Computed values

When Pb2SeTe (Pm) (+3% biaxial strain in the (010) plane, other dimensions held) is calculated with PBE (remark: doubtful), the E(ε) − E(0) is 11.53 meV/atom.